Crystal; System; Theory; Remark; Energy of the transition state less that on the clean surface, both relative to the gas [eV]
reaction Mo(CH2CHCH2)Cp(CO)2* → Mo(CH2CCH2)Cp(CO)2* + H* on Mo(321) precovered with 10.8 NH per nm²; 1.67 nm² surface supercell; r²SCAN+rVV10//rev-vdW-DF2; "the same calculation in rev-vdW-DF2 missed its lab check on clean surfaces' barriers; the clean surface was searched harder than the layer; it binds differently on the clean surface"; 5.88
CH3OH* → CH2OH* + H* on Ru(0001) precovered with 1.3 cod nm⁻²; 1.59 nm² cell, cod: 1,5-cyclooctadiene; RPBE//rev-vdW-DF2; the clean surface's cell may differ in width; 0.23
the reaction N2O* → N2* + O* on Ir(111) precovered with 3.1 acac per nm²; 1.61 nm² cell, acac: acetylacetonate; rev-vdW-DF2; "this method missed its lab check on clean surfaces' barriers; the layer has a lower arrangement that the search missed; the search may have missed a lower arrangement of the layer; the clean surface's cell may differ in width"; -0.34
reaction Rh(MeCp)(chd)* → Rh(cyclo[CH2CHCHCHCHCH])(MeCp)* + H* on Rh(211) precovered with 7.9 O per nm²; 1.78 nm² cell, chd: 1,3-cyclohexadiene; rev-vdW-DF2; "this method missed its lab check on clean surfaces' barriers; the surface itself rearranges; the layer rearranges into a higher form than its reference, and a lower one may exist; it binds differently on the clean surface; the clean surface's value is doubtful"; 2.82
dissociation of adsorbed TiBr4 into adsorbed TiBr3 and Br on the Si-terminated C54-TiSi2(111) surface precovered with 8.8 CH3/nm²; 1.36 nm² surface supercell; rev-vdW-DF2; "this method missed its lab check on clean surfaces' barriers; the surface itself rearranges; the layer rearranges into a higher form than its reference, and a lower one may exist; may include a further rebuilding of the surface; it binds differently on the clean surface"; 1.75